Simulation summary

* Cr4Al3Mg4LuS16 (space group No. 10), (110) facet: DFT-r2SCAN surface energy σ 0.7 J/m^2
* BiBa2F2 (space group No. 139), (101) facet: DFT-r2SCAN surface energy σ 0.4 J/m^2